| Compound | Space group | Case | Functional | Remark | Result |
|---|---|---|---|---|---|
| bixbyite In2O3 | Ia-3 | Mg on In's site next to N on O's site, charge +2, C1 symmetry, local vibrational mode: the 2nd highest of 2, in a phonon gap | r2SCAN meta-GGA | its lab check passed, but had no case like this; may lie within the host's longitudinal optical band | wave number within the harmonic approximation 267 cm⁻¹; ω_harm (²⁶Mg substituted for ²⁴Mg at the defect Mg) 267 cm⁻¹ |
| bare α-Al2O3(1-102) | - | etch step *OH + *OH → *O + H2O(g) (H2O forming from OH and a neighbouring OH; once the site has reacted with 2 HBr), 1.22 nm² cell | HSE06-D3(BJ)//r2SCAN+rVV10 | - | calculated thin-slab band gap including surface states at the transition state 4.86 eV; calculated E_LUMO − E_HOMO of the reacted thin slab (surface states counted, any gas product removed) 4.55 eV; highest occupied eigenvalue of the reacted slab, referenced to the vacuum level, with no gas-phase products present -7.07 eV; lowest unoccupied energy level of the slab relative to vacuum after the reaction step and removal of any gaseous product -2.52 eV |
| hydroxylated m-HfO2(-111) with 2.3 terminal and 2.3 bridging OH groups per nm² | - | band of the Hf-O stretch of O bonded to Hf and Si (one mode per cell) at the reacting site after the step O-H* + SiMe3Cl → O-SiMe3* + HCl, 1.3 nm² cell | DFT (PBEsol) | such values missed their lab check in r2SCAN+rVV10; the product may have lower forms; less sure, as it couples to atoms that were held | wave number (harmonic) 410 cm⁻¹ |
| (Ca, Si) co-doped layered hexagonal GaN with 16.7% Ca and 16.7% Si on the cation sites, layers held flat | - | clamped to the wurtzite phase's (0001) plane at +2% biaxial strain, one quasi-random Ga32Ca8Si8N48 cell | DFT (PBEsol) | not checked against measurements | energy above the wurtzite film 395.5 meV per formula unit |
| amorphous WO3 | - | one Ar atom, at one cell's bottleneck, centred 2.71 Å from the nearest atom of the undisturbed glass, closest contact Ar to O 2.97 Å | transition-state theory on r2SCAN+rVV10 | not checked against measurements; a learned potential made the glass; its cells are open ones, with large voids; may hold only below about 10^5 Pa; a lower path may be missing; the top is approximate, as no saddle converged; uncertain by an order of magnitude or more; a real film may be far more permeable | log10 of that cell's dilute-gas permeability in mol/(m s Pa) at 25 °C -11.6 |
| amorphous In-Ga-Zn oxide (In:Ga:Zn = 1:2:1) | - | O atom (bonded to 3 In and 1 Ga; to 2 In and 1 Ga without the defect; 2.67 Å from the defect) at an O vacancy with one H 3.9 Å away (charge -1; as H on metal; the missing O was bonded to 1 In and 2 Ga; the metals nearest to the vacant site are In at 1.4 Å, Ga at 1.7 Å, Zn at 2.2 Å, Ga at 2.8 Å and Zn at 3.6 Å) | HSE06 on r2SCAN geometries | such values missed their lab check; a learned potential made the glass; metals trap two of the electrons, and in HSE06 such forms are almost never as stable as charge +1; the sign means little, as η is near 1 | oxygen-17 quadrupolar coupling C_Q 2.26 MHz |
| HF2⁻-induced Si–N bond scission at the Si(NH2)2-NH unit of the silicon nitride model ring Si(NH2)2NH(SiH2NH)3 in water | - | 3 further explicit waters, etchant at 1 mol/L, associative path | r2SCAN-D4/SMD//B3LYP-D4 | this method missed its lab check; probably overstates the barrier, as another protonated group would leave first; ωB97M-V's Si-N barriers are far below those from measured etch rates | Δ‡G at 25 °C (greatest increase from the reactants or any preceding local minimum) 53.4 kJ/mol; log₁₀(k_TST/s⁻¹) per bond (25 °C, [etchant] = 1 M) 3.4 |
| the aqueous cleavage of the Ti-O bond of Ti(OH)3-OTi(OH)3 (a cluster model of TiO2) by H2PO4⁻ | - | 3 further explicit waters, etchant at 1 mol/L, a path on which the metal first binds the new group | ωB97M-V/SMD//B3LYP-D4 | this method missed its lab check; the metal has fewer neighbors than in many solids, so may react far more easily than its film; the metal may hold too few waters; ωB97M-V's barriers on metals are below measured ones; forms with a further bridge, which can be much lower, were left out | free energy of activation ΔG_act (25 °C, max. rise from reactants or any prior minimum, even off-path) 50.9 kJ/mol; log₁₀(k_TST/s⁻¹) per bond (25 °C, [etchant] = 1 M) 3.9 |
| amorphous indium gallium oxide with an atomic In:Ga ratio of 2:1 | - | O atom (neighbours In at 2.08 Å (which has 4 O), In at 2.23 Å (5 O), In at 2.24 Å (6 O); 3.19 Å from the defect) at interstitial H (charge -1; as H on metal; nearest metals In at 1.8 Å, In at 2.0 Å, In at 2.1 Å, Ga at 3.2 Å and In at 3.5 Å) | LAK on r2SCAN geometries | such values missed their lab check; a learned potential made the glass; usually not the lowest form at this charge | oxygen-17 quadrupolar coupling C_Q 4.85 MHz; EFG tensor asymmetry 0.32 |
| amorphous In-Ga-Zn oxide (In:Ga:Zn = 1:1:4) | - | O atom (bonded to 4 Zn; 3.97 Å from the defect) at an O vacancy with one H 3.6 Å away (charge -1; as H on metal; the missing O was bonded to 2 In and 2 Zn; the metals nearest to the vacant site are In at 1.8 Å, In at 2.1 Å, Zn at 2.3 Å, Zn at 2.4 Å and In at 3.5 Å) | r2SCAN meta-GGA | such values missed their lab check; a learned potential made the glass; it may ionize in a larger cell; metals trap two of the electrons, and in HSE06 such forms are almost never as stable as charge +1 | oxygen-17 quadrupolar coupling C_Q 2.09 MHz; EFG tensor asymmetry 0.50 |
| Cp adsorbed on Al-terminated Ni2Al3(10-11) | - | - | rev-vdW-DF2 | - | minimum bond length from adsorbed-species carbon to surface aluminum 2.04 Å; longest C-C bond length in the adsorbate 1.56 Å |
| antiferroelectric lead zirconate | - | As on the O site, on the 4e site with 2 Zr + 2 Pb neighbours at a mean 2.33 Å | r2SCAN with HSE06 band edges | the host's gap is unsure; this method missed its lab check | (+4/+5) CTL above the VBM 1.88 eV; (+4/+5) CTL below the CBM 1.98 eV |
| amorphous 2:1:1 indium-gallium-zinc oxide | - | In atom (with a share of the trapped electrons; neighbours O at 2.20, 2.20, 2.25, 2.29 and 2.37 Å; nearest metal In at 2.78 Å; 3.38 Å from the defect) at interstitial H (charge -1; as a hydroxyl; nearest metals In at 2.4 Å, Ga at 2.5 Å, In at 2.8 Å, In at 2.8 Å and In at 3.2 Å) | HSE06 on r2SCAN geometries | such values missed their lab check, which had only other elements; a learned potential made the glass; it may ionize in a larger cell; metals trap two of the electrons, and in HSE06 such forms are almost never as stable as charge +1; includes a lasting rearrangement of the glass | C_Q (e²qQ/h) of ¹¹⁵In -331 MHz; EFG tensor asymmetry 0.53 |
| aqueous oxidation of the Si-As bond of SiH2(OH)-AsH2 (a cluster model of arsenic-doped silicon) by ClO⁻ | - | 3 further explicit waters, etchant at 1 mol/L, one-step oxidation | ωB97M-V/SMD//B3LYP-D4 | this method missed its lab check; only the oxidant's O transfer was searched, and its Cl transfer may be much faster | Δ‡G at 25 °C (greatest increase from the reactants or any preceding local minimum) 35.5 kJ/mol; log₁₀(k_TST/s⁻¹) per bond (25 °C, [etchant] = 1 M) 6.6; base-10 logarithm of the second-order rate constant per bond in L/(mol·s) from the Eyring equation at 25 °C and infinite dilution 6.6 |
| aluminum nitride | - | Re on the Al site, charge -1, spin 5/2, about C3v symmetry, nucleus: N with 4 Al at 1.89 to 1.90 Å, 3.26 Å from the atom with the most spin | HSE06 hybrid DFT | - | isotropic part of the nitrogen-14 hyperfine tensor 1.73 MHz; axial part b of the ¹⁴N hyperfine interaction (A∥ = a_iso + 2b) 0.28 MHz; e²Qq/h (¹⁴N) -0.11 MHz; asymmetry parameter of the electric-field-gradient (EFG) tensor 0.00; Voronoi atomic spin population ρ 0.026 electrons; spin-up minus spin-down s occupation in the atom's PAW sphere 0.003 electrons |
| V_O near the HfO2/GaN(0001) interface | - | 4.8 Å into the amorphous HfO2 from interface 1, the Ga face, (0001), of GaN against HfO2, total charge +1, reaction: H in the O vacancy → the vacancy + H on a nearby anion | HSE06 + transition-state theory with a kT/h prefactor | one path at one site in one model; a higher saddle may be missing; not checked against measurements | log10(k_forward [s⁻¹]), ZPE included, at 125 °C -20.3; log10(k_forward [s⁻¹]), ZPE included, at 400 °C -6.5; zero-point-corrected log10 of the reverse reaction rate in s⁻¹ at 125 °C 6.7; zero-point-corrected log10 of the reverse reaction rate in s⁻¹ at 400 °C 9.5 |
| germanium | - | substitutional Pt, at the measured lattice, charge +1, spin 1/2, about C3v symmetry, nucleus: Ge with 4 Ge at 2.45 to 2.46 Å, 6.21 Å from the atom with the most spin, mean of 3 alike | DD-PBE0 on HSE06 geometries | sensitive to the k-mesh | Voronoi atomic spin population ρ 0.019 electrons |
| cobalt disilicide | Fm-3m, cubic | vacancy-mediated Bi diffusion, on Si's site, paired with a vacancy of Si | RPBE on r2SCAN geometries | not checked against measurements; activation energies built on it missed their lab check | activation energy for migration in three dimensions 1.66 eV; peak energy of the highest impurity–vacancy exchange step, measured from the most strongly bound impurity–vacancy pair 1.66 eV |
| SiHOCH(CH3)2* → CH3CH(CH3)O* + SiH* on Si/Ti-terminated Ti5Si3(0001) | - | - | harmonic transition-state theory on rev-vdW-DF2 | this method missed its lab check on barriers; the program warned about an electronic state; the barrier may be too low, as DFT didn't follow the whole path | decadic logarithm of the forward rate coefficient in s⁻¹ at 200 °C 9.6; decadic logarithm of the forward rate coefficient in s⁻¹ at 300 °C 10.2; decadic logarithm of the forward rate coefficient in s⁻¹ at 400 °C 10.7; log10 of the reverse rate constant in s⁻¹ at 300 °C, per site at unit coverages 1.0 |
| Ta4N5 | I4/m, tetragonal | Be on the Ta site, rich limits set by the pure elements or spontaneous vacancies, ignoring other compounds | PBEsol on r2SCAN geometries | not checked against measurements | dissolution energy of Be from bulk Be (Ta-rich) 1.78 eV; dissolution energy of Be from bulk Be (N-rich) -1.05 eV |
| hexafluorobutadiene adsorbed on W(110), with half a layer of O in threefold hollows (2×1) | - | coverage 0.88 per nm², intact | r2SCAN+rVV10 | - | E_def(surface) 0.36 eV; adsorbate distortion energy 3.77 eV; interaction energy between the deformed adsorbate and the deformed surface -5.02 eV; nonlocal vdW term of the adsorption energy -0.66 eV |
| amorphous gallium zinc oxide with an atomic Ga:Zn ratio of 2:1 | - | metal atom (of those within 4 Å) whose 1s level changes most at interstitial H (charge +1) | HSE06 ΔSCF on r2SCAN geometries | not checked against measurements; a learned potential made the glass; without the cell's charged background, about 0.2 eV higher per unit of positive charge; some sites include a lasting rearrangement of the glass | lower end of the range of Zn 2p binding-energy shifts ΔEb at 13 Zn sites (zero at the Zn mean of the film without defects) -0.30 eV; Zn 2p BE shift vs. the defect-free film's Zn mean (highest of 13 sites occupied by Zn) 0.83 eV |
| monoclinic ZrO2 | P21/c | Mg on Zr's site next to N on O's site, charge +2, spin 1/2, on the O site with 3 Zr at a mean 2.09 Å, about C1 symmetry, nucleus: Zr with 6 O at 2.00 to 2.30 Å and 1 N at 2.63 Å, 2.63 Å from the atom with the most spin | r2SCAN on HSE06 geometries | the isotropic part is numerically unsure by about 3 MHz; the isotropic part lacks core polarization; in a test radical the isotropic part was over 25% off the all-electron value | isotropic hyperfine parameter a for zirconium-91 10.4 MHz |
| CdI2-type hafnium disulfide | - | Mo on the Hf site | HSE06 hybrid DFT | - | upper limit of the stable charge-state range 1 e; lowest stable charge state q -1 e |